Compound	System	Functional	Remark	Pair interaction energy at an interatomic distance of 1.1 Å [eV]	Pair interaction energy at an interatomic distance of 1.2 Å [eV]	Pair interaction energy at an interatomic distance of 1.3 Å [eV]	Pair interaction energy at an interatomic distance of 1.4 Å [eV]	Pair interaction energy at an interatomic distance of 1.5 Å [eV]	Pair interaction energy at an interatomic distance of 1.6 Å [eV]
free pair of neutral lanthanum and hafnium atoms	lowest electronic state found, relative to the separate atoms	scalar-relativistic Hartree-Fock	not checked against measurements; lacks spin-orbit coupling, which matters here	204.2	135.1	90.84	61.17	41.47	27.99